compound, symmetry, case, theory, remark, result
β-Si3N4(0001) surface with 6.0 NH2 groups and 6.0 NH groups per nm², -, "etch step (*N)2(*NH)Si(SH) + HCl(g) → (*N)2(*NH)SiCl + H2S(g) (HCl replacing SH), 1.50 nm² cell", r²SCAN+rVV10, a proton is already shared or passed in the adsorbed state; the saddle may be that of another motion, zero-point correction to the activation barrier (from the adsorbed state) -0.15 eV
Si–N scission reaction between F⁻ and a water-solvated silicon nitride cluster (Si(NH2)3-NH2), -, "4 further explicit waters, etchant at 1 mol/L, associative path", r²SCAN-D4/SMD//B3LYP-D4, this method missed its lab check; the change with temperature is unreliable; ωB97M-V's Si-N barriers are far below those from measured etch rates, "log10 of the Eyring rate per bond in s⁻¹ (80 °C, 1 mol/L of etchant) 4.3"
cubic Y2O3, "Ia-3, no. 206", "Zr–Si complex (ZrY–SiY), charge +1, spin 1/2, on the Y site with 6 O at a mean 2.28 Å and the Y site with 6 O at a mean 2.28 Å, about C1 symmetry, nucleus: Si with 4 O at 1.66 to 1.69 Å, part of the defect, 3.84 Å from the atom with the most spin", DD-PBE0 on HSE06 geometries, this charge is never the stable one, net spin on the atom (in its Voronoi cell) 0.005 electrons
amorphous In-Zn-O with In:Zn = 1:5, -, "O atom (bonded to 4 Zn; 2.91 Å from the defect) at interstitial H (charge +1; as a hydroxyl; nearest metals Zn at 2.3 Å, Zn at 2.3 Å, Zn at 2.6 Å, Zn at 2.6 Å and Zn at 2.7 Å)", HSE06 on r²SCAN geometries, such values missed their lab check; a learned potential made the glass, quadrupole coupling C_Q of ¹⁷O -2.81 MHz